Simulation summary

Task: estimate the r2SCAN+rVV10 result for Co1 Cu10 Ni1 in C2/m.
Answer: density of states within about 0.4 eV of the Fermi level 0.411 states/eV per atom, spin polarisation near the Fermi level -13.12 %, largest spin moment on one atom 1.890 μB and energy of mixing from NiCu5 and CoCu5 in the C2/m structure -1.140 meV/atom

Task: estimate the optB86b-vdW result for Rh9 Sb2 Ti1 in P-3m1 (lattice fixed to that of TiV2Rh9).
Answer: density of states within about 0.4 eV of the Fermi level 0.661 states/eV per atom

Task: estimate the r2SCAN+SOC result for Al1 La1 Zn1 in Imm2.
Answer: density of states within about 0.4 eV of the Fermi level 0.517 states/eV per atom

Task: estimate the TM result for Au1 Li1 Ni6 Pt4 in I4/mmm (lattice fixed to that of Pt4Pd6LiAu).
Answer: density of states within about 0.4 eV of the Fermi level 1.230 states/eV per atom, spin polarisation near the Fermi level -57.56 % and largest spin moment on one atom 0.855 μB

Task: estimate the DFT (LDA) result for Zr2TiMo3N6 in P312.
Answer: density of states within about 0.4 eV of the Fermi level 0.352 states/eV per atom

Q: What does DFT (r2SCAN) give for Ag1 Au1 Ba4 Mg2 Sn4 in Imm2?
A: The density of states within about 0.4 eV of the Fermi level is 0.738 states/eV per atom.

Q: What does PBEsol+SOC give for BaMn2PbGe in Cmcm (remark: not the ground state)?
A: The density of states within about 0.4 eV of the Fermi level is 0.809 states/eV per atom, the largest spin moment on one atom is 3.317 μB and the largest orbital moment on one atom, in size is 0.046 μB.

Task: estimate the DFT (PBEsol) result for Ni2 Pt1 Ru1 Si2 in P4mm.
Answer: density of states within about 0.4 eV of the Fermi level 0.735 states/eV per atom